Computed values

| Compound | System | Theory | Remark | Result |
|---|---|---|---|---|
| amorphous SiO2 with 4.1 OH per nm² | cell's unreacted O-H bonds (3, held in place) around the step O-H* + O-SiCl3* → (O)2SiCl2* + HCl (earlier: SiCl4 binds at O-H and loses Cl as HCl), 1.5 nm² cell | PBEsol Born charges | not checked against measurements; one small patch, and a learned potential made the glass; the product may have lower forms; rough, from few k-points | total IR absorption intensity of these bonds' stretches in the step's product state (E-field along the surface normal) 97 km/mol |
| amorphous InGaZnO4 cooled from the melt at 3 K/ps | Zn atom (bonded to 4 O; 2.67 Å from the defect) at interstitial H (charge +1; as a hydroxyl; nearest metals Zn at 2.4 Å, Zn at 2.4 Å, In at 2.6 Å, Zn at 2.7 Å and In at 2.9 Å) | r2SCAN | not checked against measurements; a learned potential made the glass; without the cell's charged background, about 0.2 eV higher per unit of positive charge; with the core hole its sign may differ | Zn 1s BE shift (initial state only) vs. mean Zn BE of the defect-free film 0.24 eV; initial-state chemical shift of the Zn 1s XPS binding energy from the same atom's defect-free value 0.10 eV |